First-principles data

* Y2AuSn in No. 38: r2SCAN with spin-orbit coupling mean spin splitting at the Fermi level in r2SCAN 118 meV
* ScHf3N in No. 31: r2SCAN with spin-orbit coupling mean spin splitting at the Fermi level in r2SCAN 35 meV
* HfTi3N2 in Amm2: r2SCAN with spin-orbit coupling mean spin splitting at the Fermi level in r2SCAN 21 meV
* ScHf2Ga3 in No. 44: r2SCAN with spin-orbit coupling mean spin splitting at the Fermi level in r2SCAN 16 meV